Crystal & Space group & System & Theory & Result \\
\hline
ordered W0.25Mo0.75Se2 & P-6m2, hexagonal & +1% [1-100] uniaxial strain, lateral dimensions fixed & HSE06@PBE & computed minimum direct energy gap 1.933 eV \\
GaAlNP & Pmm2, orthorhombic & +1% [100] uniaxial strain, lateral dimensions fixed & LDA & N(EF) 0.024 states/eV per atom \\
MgZrO3 (magnesium zirconium trioxide) & P4mm, tetragonal & - & GW (G0W0@PBE) & computed bandgap 3.6 eV \\
MgCdS2 & R3m & - & WC & lowest optical-branch frequency at the BZ center (negative for an imaginary mode) 62.63 cm-1 \\